Calculated properties

DD-RSH-CAM predicts that tetragonal Cd5S3Se2 (I-4m2, No. 119) (uniaxial [001] strain of -1%) has a calculated band gap of 2.2 eV. DD-r2SCANH gives monoclinic Cu2Al2SeSTe2 (C2, No. 5) a calculated band gap of 2.0 eV.